- the reaction HCOOH* → CHOH* + O* on Mo(110) precovered with 10.7 O per nm², 1.12 nm² cell: harmonic transition-state theory on RPBE//rev-vdW-DF2 (remark: the layer has a lower arrangement that the search missed; the barrier may be far too high, as the path may not begin at the reactant's lowest pose; counts from the reactant's rearranged layer; the top may be too high, as its layer is in a higher form than the reactant's) log10 of the reverse rate constant in s⁻¹ at 300 °C, per site at unit coverages -6.3